{"formula": "tetragonal Na3S4Sb", "sg": "P-421c", "case": "neutral H interstitial defect, 32-atom cell", "xc": "r²SCAN", "total spin moment ms of the cell [μB]": 1, "maximum atom-resolved spin moment [μB]": 0.205}
{"formula": "D03 Fe3Ga", "sg": "Fm-3m", "case": "Si substituting for Fe (next to 8 Fe), 16.7% Si", "xc": "r²SCAN", "DOS within ~0.4 eV of EF [states/eV per atom]": 0.820, "spin polarization P close to the Fermi level [%]": -46.20, "total spin moment ms of the cell [μB]": 9.925, "maximum atom-resolved spin moment [μB]": 2.650}
{"formula": "orthorhombic FeS2(1 0 0) surface", "case": "11.0 Å film", "xc": "LDA", "E_vac − EF [eV]": 4.97}
{"formula": "Co11Pd3Ni2", "sg": "Pm", "case": "neutral Co vacancy (site 11 of 11), 32-atom cell, from the pure elements", "xc": "GGA-PBEsol", "ΔEf [eV]": 1.77}
{"formula": "CaPd5Sc4(1 1 0) surface", "sg": "P4/mmm", "case": "9.4 Å film", "xc": "vdW-DF3-opt2", "remark": "doubtful: it includes the strain energy of another functional's geometry", "surface formation energy [J m-2]": 1.29}
{"formula": "La2Ni4PtSb3", "sg": "C222", "case": "substitutional Sn on the Sb site (5-fold site), 1 in 9", "xc": "SOGGA", "DOS within ~0.4 eV of EF [states/eV per atom]": 0.756}
{"formula": "YAu2In", "sg": "P63/mmc", "case": "(11-20) surface, 9.4 Å film", "xc": "SOGGA", "calculated energy gap [eV]": 0.00}
{"formula": "rock-salt PbTe", "case": "substitutional Re on the Pb site, 12.5% Re", "xc": "GGA-PBEsol", "remark": "doubtful", "total spin moment ms of the cell [μB]": 0.407, "maximum atom-resolved spin moment [μB]": 0.297}
{"formula": "Sc2GeSe4", "sg": "I41/amd", "xc": "TPSSh", "calculated max. energy gap near EF [eV]": 1.234, "calculated highest occupied to lowest unoccupied eigenvalue gap [eV]": 1.234}
{"formula": "Co3Fe5(1 0 0) surface", "sg": "I4/mmm", "case": "9.9 Å film", "xc": "HISS", "maximum atom-resolved spin moment [μB]": 3.288}
{"formula": "HgTe6Zn5", "sg": "R3", "case": "substitutional As on the Te site (site 2 of 4), 1 in 12", "xc": "EV93", "calculated max. energy gap near EF [eV]": 1.380, "calculated highest occupied to lowest unoccupied eigenvalue gap [eV]": 0.000}
{"formula": "InZr2", "sg": "C2/m", "xc": "GGA-PBEsol", "enthalpy of formation [eV atom⁻¹]": -0.27}